DFT results

Ag at the (10-12)[1-210] symmetric tilt grain boundary in hcp Ru, one solute atom per 0.69 nm² by RPBE (remark: only its sign in r2SCAN was checked against measurements) => solute-induced change in the work of separation per solute atom in the Rice-Wang model, lowest-energy site on either fracture surface (negative = embrittling) -1.90 eV
Al-site Cl at the commensurate NiAl(110)/TaN(0001) heterointerface, with TaN in the WC structure type and Ta-terminated, A = 1.51 nm² per solute, coincidence lattice of 13:20 surface meshes, azimuthal rotation 16.1°, TaN strained by 1.5% and -0.6% by PBEsol (remark: the same calculation in r2SCAN missed its lab check; an idealized interface, with no sites tried inside the TaN; the conductor would break within itself first) => Rice-Wang change in cleavage work per impurity atom (negative when embrittling), impurity left on the TaN side of the cleaved interface -3.07 eV
thallium at the Σ5 (310)[001] symmetric tilt grain boundary in fcc gold, 0.54 nm² per solute atom by r2SCAN (remark: only its sign was checked against measurements) => solute-induced change in the work of separation per solute atom in the Rice-Wang model, lowest-energy site on either fracture surface (negative = embrittling) -0.67 eV, change in work of separation per unit area (solute at its most stable site on either fracture surface) -0.20 J/m2
silicon at the [1-10] tilt Σ11 (113) symmetric coincidence-site-lattice grain boundary in FCC Ir, 0.86 nm² per solute atom by RPBE (remark: only its sign in r2SCAN was checked against measurements) => Rice-Wang embrittlement energy per solute atom, signed negative for embrittlers and positive for cohesion enhancers, solute not redistributed after cleavage -0.74 eV
S substituting for Ni at the coincidence interface of NiAl(110) with Si-terminated 3C-SiC(111), one solute atom per 1.16 nm², matched at 10:14 surface cells, rotated by 10.9°, SiC strained by 1.4% and -0.6% by PBEsol (remark: the same calculation in r2SCAN missed its lab check; an idealized interface, with no sites tried inside the SiC) => Rice-Wang change in cleavage work per impurity atom (negative when embrittling), impurity left on the NiAl side of the cleaved interface -1.00 eV
Cu substituting for Al at the Σ3 (112)[1-10] symmetric tilt grain boundary in L1_2 Al3Sc, 1.64 nm² per solute atom by PBEsol (remark: not checked against measurements; the cut leaves faces that lie above the crystal's plain ones) => solute-induced change in the work of separation per solute atom in the Rice-Wang model, lowest-energy site on either fracture surface (negative = embrittling) -0.18 eV
Mn segregant at the Ti-terminated Rh(111)/TiN(111) coincidence interface, A = 1.00 nm² per solute, coincidence lattice of 16:13 surface meshes, azimuthal rotation 13.9°, TiN strained by -0.4% and -0.4% by PBEsol (remark: the same calculation in r2SCAN missed its lab check; an idealized interface, with no sites tried inside the TiN; the conductor would break within itself first) => Rice-Wang change in work of separation per solute atom, solute on the Rh fracture surface (negative if embrittling) -0.03 eV
interstitial F at the Σ5 (310)[001] symmetric tilt grain boundary in θ-CuAl2, 0.91 nm² per solute atom by r2SCAN (remark: not checked against measurements) => Rice-Wang embrittlement energy per solute atom, signed negative for embrittlers and positive for cohesion enhancers, solute not redistributed after cleavage -1.40 eV, change in work of separation per unit area (solute left in its as-cleaved position) -0.25 J/m2, ΔE_seg,FS of an interstitial solute from bulk CuAl2, no solute repositioning after cleavage (negative if bound) -1.51 eV
Cu substituting for Al at the coincidence interface of NiAl(110) with O-terminated α-quartz SiO2(0001), one solute atom per 1.74 nm², matched at 15:8 surface cells, rotated by 30°, SiO2 strained by 2.9% and 0.8% by RPBE (remark: the same calculation in r2SCAN missed its lab check; an idealized interface, with no sites tried inside the SiO2; the partner has distorted; the conductor would break within itself first; the fracture surfaces are metastable; the bare oxygen-rich face may have a lower form) => Rice-Wang change in cleavage work per impurity atom (negative when embrittling), impurity left on the NiAl side of the cleaved interface -0.79 eV
interfacial Bi in the Cu(111)/Al2O3(0001) coincidence interface (alpha polymorph of Al2O3, Al-terminated), A = 0.72 nm² per solute, coincidence lattice of 13:4 surface meshes, azimuthal rotation 13.9°, Al2O3 strained by -4.2% and -4.2% by RPBE (remark: the same calculation in r2SCAN missed its lab check; an idealized interface, with no sites tried inside the Al2O3; the cell's two interfaces act on each other across the thin layer; the fracture surfaces are metastable) => Rice-Wang change in work of separation per solute atom, solute on the Cu fracture surface (negative if embrittling) -1.46 eV
sulfur at the [1-10] tilt Σ11 (332) symmetric coincidence-site-lattice grain boundary in FCC Cu, 1.20 nm² per solute atom by r2SCAN (remark: only its sign was checked against measurements) => solute-induced change in the work of separation per solute atom in the Rice-Wang model, lowest-energy site on either fracture surface (negative = embrittling) -1.85 eV, change in work of separation per unit area (solute at its most stable site on either fracture surface) -0.25 J/m2
interstitial F at the coincidence interface of Al3Sc(111) with two sheets of graphene, one solute atom in 0.87 nm², cells matched 3:16 at the surfaces, in-plane twist 30°, graphene strains 1.8% and 1.8% by RPBE+D4 (remark: the same calculation in r2SCAN missed its lab check; an idealized interface, with no sites tried inside the graphene) => Rice-Wang cohesion enhancement per segregant atom on the graphene fracture face (negative values indicate embrittlement) 3.50 eV
manganese at the Σ5 (210)[001] symmetric tilt grain boundary in bcc molybdenum, 0.89 nm² per solute atom by r2SCAN (remark: only its sign was checked against measurements; the fracture surfaces are metastable) => solute-induced change in the work of separation per solute atom in the Rice-Wang model, lowest-energy site on either fracture surface (negative = embrittling) -0.93 eV, change in work of separation per unit area (solute at its most stable site on either fracture surface) -0.17 J/m2
hydrogen segregated at the Cu(111)∥Ru(0001) coincidence interface, one solute per 0.72 nm² of interface, lattice-matched at 13:12 surface cells with a 16.1° twist, mismatch strain of -2.7% and -2.7% taken up by Ru by RPBE (remark: the same calculation in r2SCAN missed its lab check; an idealized interface, with no sites tried inside the Ru; the conductor would break within itself first) => Rice-Wang change in work of separation per solute atom, solute on the Ru fracture surface (negative if embrittling) -0.60 eV
Co at the coincidence boundary between Ru (0001) and WC-prototype TaN (0001) terminated by Ta, A = 1.01 nm² per solute, coincidence lattice of 16:13 surface meshes, azimuthal rotation 13.9°, TaN strained by 2.2% and 2.2% by RPBE (remark: the same calculation in r2SCAN missed its lab check; an idealized interface, with no sites tried inside the TaN; the conductor would break within itself first) => Rice-Wang change in cleavage work per impurity atom (negative when embrittling), impurity left on the TaN side of the cleaved interface -0.06 eV
P at the coincidence interface of Cu(111) with N-terminated TiN(111), one solute atom per 0.66 nm², matched at 4:3 surface cells, rotated by 30°, TiN strained by -2.4% and -2.4% by RPBE (remark: the same calculation in r2SCAN missed its lab check; an idealized interface, with no sites tried inside the TiN) => Rice-Wang change in cleavage work per impurity atom (negative when embrittling), impurity left on the TiN side of the cleaved interface -1.32 eV
interstitial B at the (114)[1-10] symmetric tilt grain boundary in C11b WSi2, 0.82 nm² per solute atom by RPBE (remark: not checked against measurements) => solute-induced change in the work of separation per solute atom in the Rice-Wang model, lowest-energy site on either fracture surface (negative = embrittling) -0.99 eV
P substituting for Ru at the Σ5 (310)[001] symmetric tilt grain boundary in RuAl with the CsCl structure, 0.84 nm² per solute atom by RPBE (remark: not checked against measurements) => solute-induced change in the work of separation per solute atom in the Rice-Wang model, lowest-energy site on either fracture surface (negative = embrittling) -1.54 eV
interfacial B at coincident Mo(001)/TiN(001), A = 0.79 nm² per solute, coincidence lattice of 8:9 surface meshes, azimuthal rotation 45°, TiN strained by -0.7% and -0.7% by RPBE (remark: the same calculation in r2SCAN missed its lab check; an idealized interface, with no sites tried inside the TiN) => Rice-Wang change in work of separation per solute atom, solute on the Mo fracture surface (negative if embrittling) -0.38 eV
manganese at the coincidence-lattice interface between Mo(110) and bcc Ta(110), one solute per 0.63 nm² of interface, lattice-matched at 9:8 surface cells with a 19.5° twist, mismatch strain of 1.1% and 1.1% taken up by Ta by RPBE (remark: the same calculation in r2SCAN missed its lab check; an idealized interface, with no sites tried inside the Ta; an atom of the conductor has entered the other material) => Rice-Wang change in work of separation per solute atom, solute on the Ta fracture surface (negative if embrittling) -0.48 eV
O at the coincidence interface of Rh(111) with N-terminated WC-type TaN(0001), one solute atom per 1.00 nm², matched at 16:13 surface cells, rotated by 13.9°, TaN strained by 1.5% and 1.5% by PBEsol (remark: the same calculation in r2SCAN missed its lab check; an idealized interface, with no sites tried inside the TaN; the fracture surfaces are metastable) => Rice-Wang change in work of separation per solute atom, solute on the Rh fracture surface (negative if embrittling) -2.27 eV
Cl substituting for Sc at the coincidence interface of Al3Sc(111) with N-terminated TiN(111), one solute atom per 0.87 nm², matched at 1:4 surface cells, rotated by 0°, TiN strained by -3.4% and -3.4% by PBEsol (remark: the same calculation in r2SCAN missed its lab check; an idealized interface, with no sites tried inside the TiN; the conductor would break within itself first) => Rice-Wang change in cleavage work per impurity atom (negative when embrittling), impurity left on the Al3Sc side of the cleaved interface -1.70 eV
Ru segregated at the Σ3 (111)[1-10] symmetric tilt grain boundary in fcc Rh, 0.75 nm² per solute atom by PBEsol (remark: only its sign in r2SCAN was checked against measurements) => Rice-Wang embrittlement energy per solute atom, signed negative for embrittlers and positive for cohesion enhancers, solute not redistributed after cleavage 0.30 eV
Cl occupying Si sites at the coincidence-lattice interface of tetragonal WSi2(110) against N-terminated TiN(111), A = 0.71 nm² per solute, coincidence lattice of 4:9 surface meshes, azimuthal rotation 0.2°, TiN strained by 1.2% and 0.4% by r2SCAN (remark: this method missed its lab check; an idealized interface, with no sites tried inside the TiN) => Rice-Wang change in cleavage work per impurity atom (negative when embrittling), impurity left on the TiN side of the cleaved interface -1.12 eV, change in interfacial work of separation ΔW_sep per area, solute on the TiN side after fracture -0.25 J/m2
W at the Ir/SiO2 coincidence phase boundary, (111) plane of Ir against the O-terminated (0001) plane of α-quartz SiO2, A = 0.83 nm² per solute, coincidence lattice of 13:4 surface meshes, azimuthal rotation 13.9°, SiO2 strained by -0.4% and -0.4% by PBEsol (remark: the same calculation in r2SCAN missed its lab check; an idealized interface, with no sites tried inside the SiO2; the partner has distorted; the fracture surfaces are metastable; the bare oxygen-rich face may have a lower form) => Rice-Wang change in work of separation per solute atom, solute on the Ir fracture surface (negative if embrittling) 0.86 eV
interstitial hydrogen impurity at the Σ5 (310)[001] symmetric tilt grain boundary of CsCl-type NiAl, 0.78 nm² per solute atom by PBEsol (remark: not checked against measurements) => solute-induced change in the work of separation per solute atom in the Rice-Wang model, lowest-energy site on either fracture surface (negative = embrittling) -0.66 eV
carbon segregated at the Ir(111)∥TiN(001) coincidence interface, A = 1.02 nm² per solute, coincidence lattice of 16:11 surface meshes, azimuthal rotation 4.3°, TiN strained by 3.6% and 0.3% by r2SCAN (remark: this method missed its lab check; an idealized interface, with no sites tried inside the TiN) => Rice-Wang change in work of separation per solute atom, solute on the Ir fracture surface (negative if embrittling) -0.11 eV, ΔW_sep (solute on the Ir fracture surface) -0.02 J/m2
Ru(0001)/bcc Ta(110) CSL heterointerface containing Cu, one solute per 0.76 nm² of interface, lattice-matched at 6:5 surface cells with a 19.5° twist, mismatch strain of 0.2% and -1.8% taken up by Ta by RPBE (remark: the same calculation in r2SCAN missed its lab check; an idealized interface, with no sites tried inside the Ta; the conductor would break within itself first) => Rice-Wang change in work of separation per solute atom, solute on the Ru fracture surface (negative if embrittling) -0.46 eV
sulfur segregated at the Ir(111)∥Ti(0001) coincidence interface, one solute per 1.02 nm² of interface, lattice-matched at 16:13 surface cells with a 13.9° twist, mismatch strain of 2.7% and 2.7% taken up by Ti by PBEsol (remark: the same calculation in r2SCAN missed its lab check; an idealized interface, with no sites tried inside the Ti; the interface's composition is only metastable; a lower structure may exist; a lower, rearranged form isn't counted; the conductor would break within itself first) => Rice-Wang change in work of separation per solute atom, solute on the Ir fracture surface (negative if embrittling) -3.24 eV
Cd at the [1-210](10-11) STGB in hcp Ti (tilt axis [1-210], boundary plane (10-11)), 0.78 nm² per solute atom by RPBE (remark: only its sign in r2SCAN was checked against measurements; the host has moments that may be an artifact) => solute-induced change in the work of separation per solute atom in the Rice-Wang model, lowest-energy site on either fracture surface (negative = embrittling) -0.94 eV
Pd at the coincidence-type interphase boundary between (111)-oriented Cu and (0001)-oriented, Ta-terminated trigonal Ta2N, A = 0.72 nm² per solute, coincidence lattice of 13:9 surface meshes, azimuthal rotation 13.9°, Ta2N strained by -1.2% and -1.2% by RPBE (remark: the same calculation in r2SCAN missed its lab check; an idealized interface, with no sites tried inside the Ta2N; the conductor would break within itself first) => Rice-Wang change in work of separation per solute atom, solute on the Cu fracture surface (negative if embrittling) -0.02 eV
C at the coincidence interface of Ir(111) with N-terminated wurtzite AlN(000-1), one solute atom per 0.77 nm², matched at 4:3 surface cells, rotated by 30°, AlN strained by 1% and 1% by RPBE (remark: the same calculation in r2SCAN missed its lab check; an idealized interface, with no sites tried inside the AlN) => Rice-Wang change in work of separation per solute atom, solute on the Ir fracture surface (negative if embrittling) -1.78 eV